compound  symmetry  functional  remark  result
BaGa4Se7  Pmn21  r2SCAN+rVV10 shifted to the HSE06 gap  -  calculated offset of the absorption onset above the band gap 0.25 eV; threshold energy for direct absorption of 10 per micrometer 3.32 eV; direct-transition absorption coefficient α(589 nm) 0.00 per μm; limiting efficiency of a 0.5-micrometre-thick solar cell based on the direct absorption spectrum 4.8 %
Zr<sub>5</sub>NbRu<sub>6</sub>  Immm  r2SCAN  -  nearest-neighbour Nb–Ru distance 2.77 Å; nearest-neighbour Zr–Ru distance 2.77 Å
NbRh<sub>5</sub>Ge  P4/mmm  r2SCAN  -  plasma frequency 4.76 eV; Fermi velocity v<sub>F</sub> (rms) 4.93 ×10⁵ m/s; ρ<sub>0λ</sub> product 11.7 ×10⁻¹⁶ Ω m²; lowest Drude plasma frequency 4.59 eV; largest principal value of ω<sub>p</sub> 5.06 eV; ρ × λ (best axis) 10.2 ×10⁻¹⁶ Ω m²
Co<sub>2</sub>Ni<sub>8</sub>Pd  C2/m  r2SCAN  -  E<sub>form</sub> 0.0 eV/atom
PtCuAg  I4mm  r2SCAN  -  occupation n_5d per Pt atom 9.2; DOS-weighted average of E − E<sub>F</sub> over occupied Pt 5d states -2.80 eV; occupation n_3d per Cu atom 9.8; DOS-weighted average of E − E<sub>F</sub> over occupied Cu 3d states -2.42 eV; occupation n_4d per Ag atom 9.8; DOS-weighted average of E − E<sub>F</sub> over occupied Ag 4d states -4.74 eV
ScCmCl<sub>6</sub>  C2  r2SCAN+rVV10  -  convex hull distance ΔE<sub>hull</sub> 58 meV/atom; cohesive energy per atom 4.54 eV/atom; volumetric mass density 3.66 g/cc; total magnetic moment 7 μB per formula unit; formation energy per atom including spin-orbit coupling -2.502 eV/atom
Ba<sub>12</sub>InGa<sub>5</sub>  C2/m  r2SCAN  -  E<sub>form</sub> -0.3 eV/atom
Ce2 N6 Pu1 Sr3  C2/m  r2SCAN  -  m<sub>e</sub>* at 6° from a 6.6 m₀; electron effective mass at 6° from c* 9.8 m₀; electron mass parallel to the b-axis 10 m₀
Ag3Al5  Amm2  r2SCAN  -  width of the hyperbolic region 0.00 eV; average interband dielectric loss factor ε″ over the 800–2500 nm band 76
Rb3SmEr2S6  C2/m  r2SCAN+rVV10  4f levels left out  convex hull distance ΔE<sub>hull</sub> 3 meV/atom; volumetric mass density 4.80 g/cc
Cs<sub>3</sub>SrCu<sub>2</sub>Br<sub>9</sub>  P-3m1  r2SCAN+rVV10  -  convex hull distance ΔE<sub>hull</sub> 56 meV/atom; cohesive energy per atom 3.18 eV/atom; volumetric mass density 4.67 g/cc
VWF<sub>6</sub>  R-3  r2SCAN+U  -  convex hull distance ΔE<sub>hull</sub> 13 meV/atom; volumetric mass density 5.32 g/cc
Ba<sub>3</sub>MnS<sub>5</sub>  I4/mcm  r2SCAN+rVV10  -  shear modulus of elasticity 24.6 GPa; elastic modulus (E) 62.4 GPa; Poisson's ratio 0.27; volumetric mass density 4.34 g/cc; hydrostatic bulk modulus 44.4 GPa; universal elastic anisotropy index 0.20
FePdCu  C2/m  r2SCAN  -  total magnetic moment per atom 1.1 μB/atom
C<sub>17</sub>H<sub>17</sub>N<sub>3</sub>O<sub>3</sub>  P-1  r2SCAN+rVV10  -  E<sub>form</sub> -0.2 eV/atom
Y<sub>3</sub>AlS<sub>6</sub>  Cmc2<sub>1</sub>  r2SCAN shifted to the HSE06 gap  -  threshold energy for direct absorption of 1 per micrometer 3.42 eV; calculated offset of the absorption onset above the band gap 0.20 eV; threshold energy for direct absorption of 10 per micrometer 3.78 eV; direct-transition absorption coefficient α(589 nm) 0.00 per μm; limiting efficiency of a 0.5-micrometre-thick solar cell based on the direct absorption spectrum 1.8 %